DFT results

Compound & Theory & Remark & E_m(Ar_Rh–V_Rh) [eV] \\
\hline
Ar diffusion in bulk fcc Rh & PBEsol & the same calculation in r2SCAN missed its lab check & 2.48 \\